## barium titanium selenide (P3m1, No. 156)
r2SCAN results
lattice constant a: 4.579 Å
c: 7.504 Å

## L12 NbRu3, Al_Nb defect, 25% Al-doped
r2SCAN results
lattice constant a: 3.856 Å
⟨dNN⟩ (dopant site, 12-fold coordination): 2.682 Å
volume change per atom: -1.232 %